According to r2SCAN+rVV10 shifted to the HSE06 gap, Cs2PbBr3F in Immm, orthorhombic has a photon energy at which the direct absorption coefficient reaches 1 μm⁻¹ of 3.26 eV, a calculated absorption threshold measured from the band-gap energy of 0.00 eV, a photon energy at which the direct absorption coefficient reaches 10 μm⁻¹ of 3.95 eV, a 589 nm absorption coefficient due to k-conserving transitions of 0.00 per μm and an ideal solar cell efficiency for a 0.5 μm thick absorber with direct absorption only of 2.5 %.

At the r2SCAN+rVV10 shifted to the HSE06 gap level, K2GaCl4F in P4/mmm, tetragonal shows a photon energy at which the direct absorption coefficient reaches 1 μm⁻¹ of 5.37 eV, a calculated absorption threshold measured from the band-gap energy of 0.57 eV, a photon energy at which the direct absorption coefficient reaches 10 μm⁻¹ of 6.95 eV, a 589 nm absorption coefficient due to k-conserving transitions of 0.00 per μm and an ideal solar cell efficiency for a 0.5 μm thick absorber with direct absorption only of 0.0 %.

According to r2SCAN+rVV10 shifted to the HSE06 gap, Li2ScBr5 in Cm, monoclinic has a photon energy at which the direct absorption coefficient reaches 1 μm⁻¹ of 4.75 eV, a calculated absorption threshold measured from the band-gap energy of 0.13 eV, a photon energy at which the direct absorption coefficient reaches 10 μm⁻¹ of 4.79 eV, a 589 nm absorption coefficient due to k-conserving transitions of 0.00 per μm and an ideal solar cell efficiency for a 0.5 μm thick absorber with direct absorption only of 0.0 %.

At the r2SCAN shifted to the HSE06 gap level, Cs2TiO2S in Cmcm, orthorhombic shows a photon energy at which the direct absorption coefficient reaches 1 μm⁻¹ of 4.35 eV, a calculated absorption threshold measured from the band-gap energy of 0.58 eV, a photon energy at which the direct absorption coefficient reaches 10 μm⁻¹ of 4.44 eV, a 589 nm absorption coefficient due to k-conserving transitions of 0.00 per μm and an ideal solar cell efficiency for a 0.5 μm thick absorber with direct absorption only of 0.0 %.

According to r2SCAN shifted to the HSE06 gap + SOC, Cs2PbCu2Cl6 in C2/m, monoclinic has a photon energy at which the direct absorption coefficient reaches 1 μm⁻¹ of 3.21 eV, a calculated absorption threshold measured from the band-gap energy of 0.24 eV, a photon energy at which the direct absorption coefficient reaches 10 μm⁻¹ of 3.44 eV, a 589 nm absorption coefficient due to k-conserving transitions of 0.00 per μm and an ideal solar cell efficiency for a 0.5 μm thick absorber with direct absorption only of 2.6 %.

According to r2SCAN+rVV10 shifted to the HSE06 gap, C28H26N2O4Ti in C2, monoclinic has a photon energy at which the direct absorption coefficient reaches 1 μm⁻¹ of 2.83 eV, a calculated absorption threshold measured from the band-gap energy of 0.04 eV, a photon energy at which the direct absorption coefficient reaches 10 μm⁻¹ of 3.92 eV, a 589 nm absorption coefficient due to k-conserving transitions of 0.00 per μm and an ideal solar cell efficiency for a 0.5 μm thick absorber with direct absorption only of 2.9 %.

According to r2SCAN shifted to the HSE06 gap, Rb2MgPd2O6 in C2/m, monoclinic has a photon energy at which the direct absorption coefficient reaches 1 μm⁻¹ of 3.36 eV, a calculated absorption threshold measured from the band-gap energy of 0.20 eV, a photon energy at which the direct absorption coefficient reaches 10 μm⁻¹ of 3.45 eV, a 589 nm absorption coefficient due to k-conserving transitions of 0.00 per μm and an ideal solar cell efficiency for a 0.5 μm thick absorber with direct absorption only of 1.8 %.

According to r2SCAN+rVV10 shifted to the HSE06 gap, C16H18BrNO4 in P21, monoclinic has a photon energy at which the direct absorption coefficient reaches 1 μm⁻¹ of 3.37 eV, a calculated absorption threshold measured from the band-gap energy of 0.03 eV, a photon energy at which the direct absorption coefficient reaches 10 μm⁻¹ of 4.00 eV, a 589 nm absorption coefficient due to k-conserving transitions of 0.00 per μm and an ideal solar cell efficiency for a 0.5 μm thick absorber with direct absorption only of 1.7 %.

At the r2SCAN shifted to the HSE06 gap level, Li2BaZrF8 in I-4 shows a photon energy at which the direct absorption coefficient reaches 1 μm⁻¹ of 8.45 eV, a calculated absorption threshold measured from the band-gap energy of 0.10 eV, a photon energy at which the direct absorption coefficient reaches 10 μm⁻¹ of 8.83 eV, a 589 nm absorption coefficient due to k-conserving transitions of 0.00 per μm and an ideal solar cell efficiency for a 0.5 μm thick absorber with direct absorption only of 0.0 %.

According to r2SCAN shifted to the HSE06 gap, CaZn(SO4)2 in P-3 has a photon energy at which the direct absorption coefficient reaches 1 μm⁻¹ of 7.94 eV, a calculated absorption threshold measured from the band-gap energy of 0.67 eV, a photon energy at which the direct absorption coefficient reaches 10 μm⁻¹ of 8.62 eV, a 589 nm absorption coefficient due to k-conserving transitions of 0.00 per μm and an ideal solar cell efficiency for a 0.5 μm thick absorber with direct absorption only of 0.0 %.

According to r2SCAN+rVV10 shifted to the HSE06 gap, HfNF in Pmmn, orthorhombic has a photon energy at which the direct absorption coefficient reaches 1 μm⁻¹ of 3.47 eV, a calculated absorption threshold measured from the band-gap energy of 0.00 eV, a photon energy at which the direct absorption coefficient reaches 10 μm⁻¹ of 4.48 eV, a 589 nm absorption coefficient due to k-conserving transitions of 0.00 per μm and an ideal solar cell efficiency for a 0.5 μm thick absorber with direct absorption only of 1.4 %.

According to r2SCAN+U shifted to the HSE06 gap, K3CoO3 in P63/m, hexagonal has a photon energy at which the direct absorption coefficient reaches 1 μm⁻¹ of 3.63 eV, a calculated absorption threshold measured from the band-gap energy of 0.04 eV, a photon energy at which the direct absorption coefficient reaches 10 μm⁻¹ of 4.64 eV, a 589 nm absorption coefficient due to k-conserving transitions of 0.00 per μm and an ideal solar cell efficiency for a 0.5 μm thick absorber with direct absorption only of 0.7 %.